rev-vdW-DF2 predicts that the dissociation of adsorbed CCO into adsorbed C2 and O on Mo(321) (remark: this method missed its lab check) has an activation barrier from the adsorbed reactant of 0.27 eV.
scalar-relativistic MP2 predicts that a pair of neutral Co and Se atoms in vacuum (lowest electronic state found, relative to the separate atoms) (remark: not checked against measurements) has an interaction energy (1.4 Å apart) of 11.95 eV, an interaction energy (1.5 Å apart) of 5.801 eV and an interaction energy (1.6 Å apart) of 2.491 eV.
PBEsol on r²SCAN geometries gives the recoil ejection of N from the surface of rearranged amorphous Si3N4 with F and NH (kick along the outward normal to the N atom, which has 3 N-Si bonds to the surface and lies 1.35 Å below the highest atom, 1.16 nm² cell at 0 K) (remark: not checked against measurements; a learned potential made the glass) a frozen-atom removal energy (to take neutral N far away with every atom frozen) of 9.93 eV.
r²SCAN+rVV10 gives a C atom (in C5H13AlO; bonded to 3 H and C; one of 2 alike) of reacted AlMe2(OiPr) (inserted into a surface Si-O bond) on dehydrated amorphous SiO2 surface exposing strained silicon atoms and bearing 1.4 free OH groups per square nanometer (coverage 0.69 per nm²) (remark: one small patch, and a learned potential made the glass; the surface is metastable, as it has a lower form; other products may be lower) a bond length C-H of 1.09 Å, a bond length C-C of 1.51 Å and a height above the adsorbate-free surface's top heavy atom of 1.8 Å.
PBEsol + Boltzmann transport with a constant mean free path gives Heusler InPd2Lu (r2SCAN structure) (remark: the same calculation in r2SCAN missed its lab check; the mean Hall coefficient's sign depends on the scattering that is assumed) an ordinary weak-field Hall coefficient at 295 K (negative if electron-like) of 0.867 ×10⁻¹⁰ m³/C.
r²SCAN gives wurtzite ZnO ((0001) film at +1% biaxial strain) (remark: not checked against measurements) an electromechanical coupling kt² of 10.1 %.
B3LYP-D4/C-PCM with no outer waters gives [PdCl3(OH)]²⁻ in aqueous solution (square planar, singlet) a highest harmonic wavenumber of 3759 cm-1.
r²SCAN-D4//ωB97X-D3(BJ) predicts that electron-impact ion-pair formation of Lu⁺ and H⁻ from gas-phase LuH (remark: not checked against measurements) has a thermochemical threshold energy at 0 K of 8.11 eV.